Calculated properties

Calculations on gaseous YI2 (name: yttrium diiodide) with ωB97X-D3(BJ) yield a zero-point energy of 0.030 eV.

Calculations on BaCuSb (P63/mmc) (r2SCAN structure) with LAK (remark: without dispersion, so weakly bound layers or chains may lie too far apart; its Fermi surface is small, so slight doping could change this greatly; it has a gap, or nearly one, in some functional, so may be no metal) yield a ballistic conductance per area (across the (0001) plane) of 0.0106 ×10¹⁵ S/m², a ballistic conductance per area (across the (10-10) plane) of 0.0177 ×10¹⁵ S/m², a ballistic conductance per area (across the (11-20) plane) of 0.0177 ×10¹⁵ S/m² and a ballistic conductance per area (across the (10-11) plane) of 0.0170 ×10¹⁵ S/m².